Calculated properties

Cd2HgS2Se (space group #1) / r2SCAN+D3(BJ) / isotropic aggregate V_S 1.678 km s⁻¹ / θ_D from the mean sound velocity 196.1 K
Cr2NiPt5 (space group I4/mmm) / MACE-MPA-0 (machine-learned potential) / isotropic aggregate V_S 2.586 km s⁻¹ / θ_D from the mean sound velocity 352.1 K
LiInSeS (space group I212121) / PBEsol / isotropic aggregate V_S 1.927 km s⁻¹ / θ_D from the mean sound velocity 222.7 K
CuHg2GaTe2SeS (space group #1) / PBEsol / isotropic aggregate V_S 1.673 km s⁻¹ / θ_D from the mean sound velocity 187.3 K
Rb2MgO2 (space group #72) / HSE06 / isotropic aggregate V_S 1.820 km s⁻¹ / θ_D from the mean sound velocity 227.6 K
KRbTiF4Cl2 (space group #8) / PBEsol / isotropic aggregate V_S 1.694 km s⁻¹ / θ_D from the mean sound velocity 206.3 K
Ag2SiS2Te (space group #44) / PBEsol / isotropic aggregate V_S 1.805 km s⁻¹ / θ_D from the mean sound velocity 211.5 K
HgZn3Se3Te (space group Pmm2) / PBEsol / isotropic aggregate V_S 1.913 km s⁻¹ / θ_D from the mean sound velocity 217.6 K
IrAlS (space group Pmn21) / PBEsol / isotropic aggregate V_S 3.041 km s⁻¹ / θ_D from the mean sound velocity 400.8 K
InGa3Al4As8 (space group #160) / r2SCAN / isotropic aggregate V_S 3.071 km s⁻¹ / θ_D from the mean sound velocity 354.4 K
Sr3CaSn2O8 (space group #6) / MACE-MPA-0 (machine-learned potential) / isotropic aggregate V_S 3.095 km s⁻¹ / θ_D from the mean sound velocity 417.9 K
Fe3Ni3Zn2C2 (space group Fmmm) / PET-OMat-S (machine-learned potential) / isotropic aggregate V_S 3.372 km s⁻¹ / θ_D from the mean sound velocity 510.7 K